Simulation summary

crystal  system  theory  remark  result
non-crystalline In–Ga–Zn oxide with [In]:[Ga]:[Zn] = 1:1:2  Ga atom (neighbours O at 1.86, 1.86, 1.86 and 1.97 Å; nearest metal Ga at 2.83 Å; 3.33 Å from the defect) at an O vacancy (charge +2; the missing O was bonded to 1 Ga and 3 Zn; nearest metals Zn at 1.7 Å, Zn at 2.4 Å, Ga at 2.4 Å, Zn at 3.0 Å and Ga at 3.3 Å)  DFT-r2SCAN  not checked against measurements; a learned potential made the glass; includes a lasting rearrangement of the glass; without the cell's charged background, about 0.2 eV higher per unit of positive charge; with the core hole its sign may differ  initial-state contribution to the Ga 1s binding energy shift from the average over Ga atoms in the defect-free film 0.54 eV; initial-state contribution to the Ga 1s binding energy shift, referenced to the same atom with no defect present 0.59 eV
amorphous In-Zn mixed oxide with a molar In-to-Zn ratio of 2:1  O atom (bonded to 2 In and 2 Zn; 3.18 Å from the defect) at an O vacancy holding two H (charge +2; as one H on metal and a hydroxyl; the missing O was bonded to 2 In and 2 Zn; nearest metals Zn at 2.2 Å, In at 2.2 Å, Zn at 2.3 Å, In at 2.6 Å and In at 2.9 Å)  HSE06 on r2SCAN geometries  such values missed their lab check; a learned potential made the glass; includes a lasting rearrangement of the glass  ¹⁷O quadrupole coupling constant (C_Q) 1.42 MHz
β-Si3N4(0001) surface bearing 6.0 OH and 6.0 NH per nm², with 4.0 HCl per nm² adsorbed  removal of one surface atom as SiCl4(g), A = 1.50 nm² per surface cell  r2SCAN+rVV10  not checked against measurements; a rebuilt layer, which a real surface needn't reach; an upper bound; the starting surface has a lower form  ΔE_rem (minimum over sites found, any ligands supplied by the surface) 5.02 eV
Ta(110) with 0.8 Br per nm² on its terrace  etch step *Ta + *Br → TaBr(g) (the Ta is an adatom, and takes Br from the terrace), 1.23 nm² cell  rev-vdW-DF2//r2SCAN+rVV10  not checked against measurements; its electronic state is in doubt; the open-shell product is less sure; the product is barely a minimum  ΔE_des of the gaseous product 6.83 eV